Calculated properties

Q: What does HSE06 give for AsBaPd (P-6m2)?
A: The DOS within ~0.2 eV of E_F is 0.373 states/eV per atom and the mean Fermi velocity ⟨v_F⟩ is 6.911 10⁵ m/s.

Task: estimate the PBEsol result for the (11-20) surface of Fe5Ge (P-3m1) (6.0 Å film).
Answer: DOS within ~0.2 eV of E_F 0.936 states/eV per atom, spin polarisation in the vicinity of the Fermi level -25.06 % and largest single-site spin moment (m_max) 2.531 Bohr magnetons

Task: estimate the r2SCAN+D3(BJ)-ATM result for the (0001) surface of Mg3YZn3 (P6_3/m) (film thickness 4.5 Å) (remark: doubtful).
Answer: DOS within ~0.2 eV of E_F 0.438 states/eV per atom

Q: What does PBEsol give for the (010) surface of ScSnZn (Pnma) (film thickness 4.3 Å)?
A: The DOS within ~0.2 eV of E_F is 1.002 states/eV per atom.

Q: What does HSE06 give for C4Nb3W (R-3m)?
A: The DOS within ~0.2 eV of E_F is 0.301 states/eV per atom.

Task: estimate the HISS result for a 2D sheet of HfSe2TaTe2 (C2/m) (number of layers: 2) (remark: doubtful).
Answer: DOS within ~0.2 eV of E_F 0.364 states/eV per atom

Task: estimate the r²SCAN result for the (110) surface of CuTa5 (C2/m) (film thickness 6.4 Å).
Answer: DOS within ~0.2 eV of E_F 0.942 states/eV per atom

Q: What does PBEsol give for the (11-20) surface of PPdSm (P6_3/mmc) (film thickness 4.1 Å)?
A: The DOS within ~0.2 eV of E_F is 3.297 states/eV per atom, the spin polarisation in the vicinity of the Fermi level is 78.10 % and the largest single-site spin moment (m_max) is 5.467 Bohr magnetons.

Q: What does r²SCAN give for SrMgZn2Si2 (P-3m1)?
A: The DOS within ~0.2 eV of E_F is 0.123 states/eV per atom.

Q: What does r²SCAN give for the (010) surface of CSi3Sn (Imm2) (film thickness 5.6 Å)?
A: The DOS within ~0.2 eV of E_F is 0.310 states/eV per atom.

Task: estimate the HISS result for La2PdAl6 (P-3m1).
Answer: DOS within ~0.2 eV of E_F 0.452 states/eV per atom

Q: What does GAM give for a (10-10) film of Sc2Co3Al (about 9 Å thick (on the ordered crystal's own axes), with Ir for the outermost Co)?
A: The DOS within ~0.2 eV of E_F is 1.238 states/eV per atom, the spin polarisation in the vicinity of the Fermi level is -46.91 % and the largest single-site spin moment (m_max) is 1.205 Bohr magnetons.

Q: What does LDA give for the (100) surface of CCaNNi (P4/nmm) (film thickness 5.1 Å) (remark: doubtful)?
A: The DOS within ~0.2 eV of E_F is 0.467 states/eV per atom.

Task: estimate the r2SCAN+SOC result for the (110) surface of AgAuZr2 (P4mm) (film thickness 9.8 Å).
Answer: DOS within ~0.2 eV of E_F 0.682 states/eV per atom

Q: What does LDA give for the (001) surface of AuFeSb4 (P2_1/c) (film thickness 12.9 Å)?
A: The DOS within ~0.2 eV of E_F is 0.489 states/eV per atom.

Q: What does r2SCAN-L give for ordered HfAs0.5P0.5 (R-3m)?
A: The DOS within ~0.2 eV of E_F is 0.399 states/eV per atom and the mean Fermi velocity ⟨v_F⟩ is 5.692 10⁵ m/s.

Task: estimate the PBEsol result for the (11-20) surface of CGeV2 (R3m) (film thickness 5.9 Å).
Answer: DOS within ~0.2 eV of E_F 0.865 states/eV per atom

Task: estimate the BEEF-vdW result for the (010) surface of V2Se3 (Cm) (20.6 Å film).
Answer: DOS within ~0.2 eV of E_F 0.466 states/eV per atom, spin polarisation in the vicinity of the Fermi level 20.26 % and largest single-site spin moment (m_max) 1.090 Bohr magnetons

Q: What does r2SCAN+SOC give for Os2Si2Y (I4/mmm)?
A: The DOS within ~0.2 eV of E_F is 0.558 states/eV per atom.

Task: estimate the r²SCAN result for the (001) surface of MnNi5Zn6 (Immm) (film thickness 11.3 Å).
Answer: DOS within ~0.2 eV of E_F 0.461 states/eV per atom, spin polarisation in the vicinity of the Fermi level -5.88 % and largest single-site spin moment (m_max) 3.739 Bohr magnetons

Q: What does PBEsol give for the (100) surface of CeRuSiH (P4/nmm) (8.3 Å film)?
A: The DOS within ~0.2 eV of E_F is 1.476 states/eV per atom, the spin polarisation in the vicinity of the Fermi level is 38.16 % and the largest single-site spin moment (m_max) is 0.345 Bohr magnetons.

Task: estimate the r2SCAN-L result for the (110) surface of CaAuBi (F-43m) (19.4 Å film).
Answer: DOS within ~0.2 eV of E_F 0.153 states/eV per atom

Task: estimate the HSE06 result for the (001) surface of Mo4TaTi2W2 (C2/m) (film thickness 6.7 Å).
Answer: DOS within ~0.2 eV of E_F 0.821 states/eV per atom

Task: estimate the r2SCAN+rVV10 result for the (001) surface of Rh5NiIn6 (P2/m) (13.7 Å film).
Answer: DOS within ~0.2 eV of E_F 0.397 states/eV per atom